{"compound": "Cu3Ni", "space_group": "Cmmm", "method": "r2SCAN meta-GGA", "√⟨u²⟩ per Cartesian component for Ni at 298 K [Å]": 0.073, "√⟨u²⟩ per Cartesian component for Cu at 298 K [Å]": 0.074}
{"compound": "Cu2ErGe2", "space_group": "I4/mmm", "method": "r2SCAN meta-GGA", "√⟨u²⟩ per Cartesian component for Er at 298 K [Å]": 0.082, "√⟨u²⟩ per Cartesian component for Cu at 298 K [Å]": 0.097, "√⟨u²⟩ per Cartesian component for Ge at 298 K [Å]": 0.083}